Compound & Symmetry & System & Functional & Result \\
\hline
Li$_{2}$SnTe$_{3}$ & Cmc2$_{1}$, orthorhombic & - & r2SCAN+rVV10 & calculated band gap 1.19 eV \\
F$_{4}$N$_{2}$NiO$_{2}$ & Pnnm, orthorhombic & - & DFT (HSE06) & band gap of the HSE06 run from which G0W0 starts 2.55 eV \\
Bi$_{7}$Mg$_{12}$Sb & R$\bar{3}$, rhombohedral & - & HSE06 & calculated band gap 0.79 eV \\
BiMgF6 & Fm-3m & - & r2SCAN & magnetic moment 0.00 μB per atom \\
B$_{4}$Fe$_{3}$Mn & Pm, monoclinic & - & r2SCAN & shear modulus 169 GPa; Young's modulus 402 GPa \\
GaMg$_{3}$N$_{3}$ & C2/m, monoclinic & (100) slab & r2SCAN & ionization energy 4.14 eV \\
BMnMoO$_{4}$ & Pnma, orthorhombic & - & r2SCAN+U & shear modulus 85 GPa; Young's modulus 221 GPa \\
Cu$_{2}$La$_{2}$O$_{5}$ & Pbam, orthorhombic & - & r2SCAN+U & largest atomic moment 0.64 μB; magnetisation 0.00 T \\